Crystal  Case  Theory  Remark  (+1/-1) charge transition level above the VBM of Si$_{0.25}$Ge$_{0.75}$ [eV]
interstitial H near the interface of SiO2 on relaxed Si0.25Ge0.75(001)  site 8.6 Å into the Si$_{0.25}$Ge$_{0.75}$ layer from interface 1, +1 charge state bonded to 1 Ge + 1 Si, -1 charge state bonded to 1 Si  HISS  one site in one model; the same calculation in HSE06 missed its lab check  0.55